Calculated properties

When hexagonal InGaO3 is calculated with r²SCAN+rVV10, averaged at 300 K, the avg. mh* is 2.60 m₀.
We ran r²SCAN, without spin-orbit coupling, averaged at 300 K, over all directions on SrBiO3 in #146 and found that its avg. mh* is 14.13 m₀.
When YMo2SbO9 in #15 is calculated with r²SCAN+rVV10, averaged at 300 K, the avg. mh* is 16.09 m₀.
We ran r²SCAN, averaged at 300 K, over all directions on perovskite strontium hafnium sulfide in #62 and found that its avg. mh* is 0.68 m₀.
When AgMg2InS4 in #8 is calculated with r²SCAN+rVV10, averaged at 300 K, the avg. mh* is 1.10 m₀.
We ran r²SCAN+rVV10, averaged at 300 K on elpasolite Cs2NaBiBr6 and found that its avg. mh* is 2.35 m₀.
We ran r²SCAN+rVV10, without spin-orbit coupling, averaged at 300 K, over all directions on SrSbO2Cl in #63 and found that its avg. mh* is 2.556 m₀.
When cubic strontium stannate is calculated with r²SCAN, averaged at 300 K, over all directions, the avg. mh* is 1.87 m₀.